Simulation summary

Q: What does r2SCAN + spin-orbit coupling give for the cesium lead zinc fluoride Cs3PbZn2F9 (P-3m1, No. 164)?
A: The spin splitting of the valence band is 0.00 meV, the α (VB spin splitting) is 0.00 eV Å, the spin-orbit-induced spin splitting in the conduction band is 0.00 meV and the spin-splitting coefficient α for conduction electrons is 0.00 eV Å.

Task: estimate the r2SCAN + spin-orbit coupling result for the silver tantalum fluoride Ag3TaF8 (C2/c, No. 15).
Answer: spin splitting of the valence band 0.00 meV, α (VB spin splitting) 0.00 eV Å, spin-orbit-induced spin splitting in the conduction band 0.00 meV and spin-splitting coefficient α for conduction electrons 0.00 eV Å

Task: estimate the r2SCAN + spin-orbit coupling result for the potassium aluminum bromide KAl2Br7 (P21/c, No. 14).
Answer: spin splitting of the valence band 0.00 meV, α (VB spin splitting) 0.00 eV Å, spin-orbit-induced spin splitting in the conduction band 0.00 meV and spin-splitting coefficient α for conduction electrons 0.00 eV Å

Q: What does r2SCAN + spin-orbit coupling give for La4Zn3O9 (Pnma)?
A: The spin splitting of the valence band is 0.00 meV, the α (VB spin splitting) is 0.00 eV Å, the spin-orbit-induced spin splitting in the conduction band is 0.00 meV and the spin-splitting coefficient α for conduction electrons is 0.00 eV Å.

Q: What does r2SCAN + spin-orbit coupling give for the cesium thallium mercury bromide Cs3TlHg2Br8 (P-3m1, No. 164)?
A: The spin splitting of the valence band is 0.00 meV, the α (VB spin splitting) is 0.00 eV Å, the spin-orbit-induced spin splitting in the conduction band is 0.00 meV and the spin-splitting coefficient α for conduction electrons is 0.00 eV Å.

Q: What does r2SCAN + spin-orbit coupling give for the thallium niobium sulfide Tl4Nb2S11 (P-1, No. 2)?
A: The spin splitting of the valence band is 0.00 meV, the α (VB spin splitting) is 0.00 eV Å, the spin-orbit-induced spin splitting in the conduction band is 0.00 meV and the spin-splitting coefficient α for conduction electrons is 0.00 eV Å.

Task: estimate the r2SCAN + spin-orbit coupling result for C11H14Ag2I3NS2 (P-1, No. 2).
Answer: spin splitting of the valence band 0.00 meV, α (VB spin splitting) 0.00 eV Å, spin-orbit-induced spin splitting in the conduction band 0.00 meV and spin-splitting coefficient α for conduction electrons 0.00 eV Å

Q: What does r2SCAN + spin-orbit coupling give for Ag5GaBr8 (I-4m2)?
A: The spin splitting of the valence band is 48 meV and the spin-orbit-induced spin splitting in the conduction band is 0.00 meV.

Q: What does r2SCAN + spin-orbit coupling give for C22H23ClN2O3 (P1, No. 1)?
A: The spin splitting of the valence band is 0.00 meV and the spin-orbit-induced spin splitting in the conduction band is 0.00 meV.

Q: What does r2SCAN + spin-orbit coupling give for the platinum gallium oxide Pt2Ga2O7 (Fd-3m, No. 227)?
A: The spin splitting of the valence band is 0.00 meV, the α (VB spin splitting) is 0.00 eV Å, the spin-orbit-induced spin splitting in the conduction band is 0.00 meV and the spin-splitting coefficient α for conduction electrons is 0.00 eV Å.

Q: What does r2SCAN + spin-orbit coupling give for Ag2SeO4 (silver(I) selenate) (Fddd, No. 70)?
A: The spin splitting of the valence band is 0.00 meV, the α (VB spin splitting) is 0.00 eV Å, the spin-orbit-induced spin splitting in the conduction band is 0.00 meV and the spin-splitting coefficient α for conduction electrons is 0.00 eV Å.

Q: What does r2SCAN + spin-orbit coupling give for the thallium magnesium protactinium sulfide Tl3Mg2PaS6 (C2/m, No. 12)?
A: The spin splitting of the valence band is 0.00 meV, the α (VB spin splitting) is 0.00 eV Å, the spin-orbit-induced spin splitting in the conduction band is 0.00 meV and the spin-splitting coefficient α for conduction electrons is 0.00 eV Å.